* tetragonal VNi6Si in P4/mmm: r²SCAN average volume per atom 10.6 A^3/atom
* Hf3CoRu2 in P4/mmm: r²SCAN intensity reflection coefficient at 450 nm 47 %, intensity reflection coefficient at 550 nm 48 %, intensity reflection coefficient at 633 nm 48 %, intensity reflection coefficient at 650 nm 49 %